Simulation summary

Calculations on K2SeSO8 [P1] with vdW-DF-cx yield an energy of mixing from KSO4 and KSeO4 in the P-1 structure of 4.150 meV/atom.